First-principles data

Formula	System	Theory	Remark	ΔE_onset (O K-edge XAS, relative to the same atom without the defect) [eV]	Centre-of-gravity shift of the O K-edge absorption spectrum with respect to the same atom in the defect-free cell [eV]
low-density amorphous InGaZnO₄ (5.24 g/cm³)	O atom (of a hydroxyl; neighbours Ga at 1.86 Å (which has 4 O), Zn at 1.92 Å (4 O); H at 0.982 Å; 0.98 Å from the defect) at interstitial H (charge +1; as a hydroxyl; nearest metals Ga at 2.4 Å, Zn at 2.4 Å, In at 3.1 Å, Ga at 3.3 Å and Ga at 3.3 Å)	r2SCAN with a full core hole	such values missed their lab check; a learned potential made the glass	1.79	1.02
amorphous In-Ga mixed oxide with a molar In-to-Ga ratio of 2:1	O atom (of a hydroxyl; neighbours Ga at 1.96 Å (which has 5 O), Ga at 2.28 Å (5 O), In at 2.28 Å (6 O); H at 0.990 Å; 0.99 Å from the defect) at interstitial H (charge +1; as a hydroxyl; nearest metals Ga at 2.4 Å, In at 2.6 Å, Ga at 2.7 Å, In at 2.7 Å and Ga at 2.8 Å)	r2SCAN with half a core hole	such values missed their lab check; a learned potential made the glass	1.94	1.12